Q: What does r2SCAN meta-GGA give for KHSeO3 in P-1, no. 2?
A: The quadrupole coupling size (H) is 0.198 MHz, the highest NQR line (H) is 0.155 MHz, the field gradient Vzz (Se) is -38.7 ×10²¹ V/m² and the field gradient's asymmetry (Se) is 0.48.

Q: What does r2SCAN+rVV10 give for Y8SbAs3Te4 in R-3m, no. 166?
A: The quadrupole coupling size (As) is 6.20 MHz and the highest NQR line (As) is 3.51 MHz.

Task: estimate the r2SCAN meta-GGA result for Ti2Ta4W3 in P-3m1, no. 164.
Answer: interband ε2 (0.5 eV) 145, interband ε2 (0.75 eV) 87, interband ε2 (1 eV) 35, interband ε2 (1.25 eV) 17, interband ε2 (1.5 eV) 12 and interband ε2 (2 eV) 15

Task: estimate the r2SCAN shifted to the HSE06 gap result for KPtAgH6 in P312, no. 149.
Answer: refractive index at long wavelengths 1.98, electronic permittivity 3.92, refractive index at 589 nm 2.06, birefringence at long wavelengths 0.233, birefringence at 589 nm 0.287 and Abbe number 17

Q: What does r2SCAN meta-GGA give for La(CN2)Br in P2_1/m, no. 11?
A: The volume is 17 Å³ per atom.

Task: estimate the r2SCAN meta-GGA result for Rb4K3F8 in C2/m.
Answer: magnetisation 0.031 T and spin polarisation at Fermi level -97 %

Task: estimate the r2SCAN meta-GGA result for Mg8Ir2Au in C2/m, no. 12.
Answer: formation energy -0.4 eV per atom

Task: estimate the r2SCAN+rVV10 result for In2S5 in C2/c, no. 15.
Answer: mean Bader basin volume (In) 17.6 Å³ and mean Bader basin volume (S) 26.4 Å³

Task: estimate the r2SCAN meta-GGA result for Ge7Si25 in P1.
Answer: electron mass (at 6° from [110]) 0.29 m_e, electron mass (at 6° from [1−10]) 0.39 m_e and electron mass (along c) 0.43 m_e

Q: What does r2SCAN meta-GGA give for Tm2Fe2Si2C in C2/m, no. 12 (remark: metallic, and in good metals electrons carry most of the heat)?
A: The bulk over shear modulus is 1.38, the longitudinal sound speed is 5.22 km/s, the transverse sound speed is 3.17 km/s, the mean sound speed is 3.51 km/s, the Debye temperature is 423 K and the minimum lattice thermal conductivity is 1.1 W/(m K).

Q: What does r2SCAN+rVV10 give for BaCeCuSeS2 in Cmcm, no. 63?
A: The volume is 26 Å³ per atom.

Task: estimate the r2SCAN+U result for Bi2CoRuO8 in Cmmm, no. 65.
Answer: electrons per atom (filled shells, Bi 6s) 1.2, band centre from the valence band top (filled shells, Bi 6s) -9.82 eV, electrons per atom (filled shells, Bi 6p) 1.1, band centre from the valence band top (filled shells, Bi 6p) -5.41 eV, electrons per atom (filled shells, Co 3d) 7.1 and band centre from the valence band top (filled shells, Co 3d) -3.15 eV

Q: What does r2SCAN meta-GGA give for BaIrIn6 in P4/mmm?
A: The states at the Fermi level per eV per atom of its element (Ba 5d) is 0.40, the states at the Fermi level per eV per atom of its element (Ir 5d) is 0.36, the states at the Fermi level per eV per atom of its element (In 5s) is 0.037 and the states at the Fermi level per eV per atom of its element (In 5p) is 0.28.

Task: estimate the HSE06 hybrid DFT result for Ba3S4Br2 in C2/c.
Answer: theoretical least direct gap 3.45 eV and theoretical band gap with spin-orbit coupling 3.29 eV

Q: What does r2SCAN meta-GGA give for NbPdZn2 in P4/mmm, no. 123?
A: The electrons per atom (filled shells, Nb 4d) is 4.8, the band centre from the Fermi level (filled shells, Nb 4d) is -1.89 eV, the electrons per atom (filled shells, Pd 4d) is 9.5, the band centre from the Fermi level (filled shells, Pd 4d) is -3.19 eV, the electrons per atom (filled shells, Zn 3d) is 9.9 and the band centre from the Fermi level (filled shells, Zn 3d) is -7.28 eV.

Q: What does r2SCAN meta-GGA give for Au4InGeSb2 in Fmmm, no. 69?
A: The plasma frequency is 8.39 eV, the rms Fermi velocity is 10.9 ×10⁵ m/s, the resistivity times mean free path is 8.58 ×10⁻¹⁶ Ω m², the lowest plasma frequency is 8.06 eV, the highest plasma frequency is 8.57 eV and the resistivity times mean free path along best axis is 8.27 ×10⁻¹⁶ Ω m².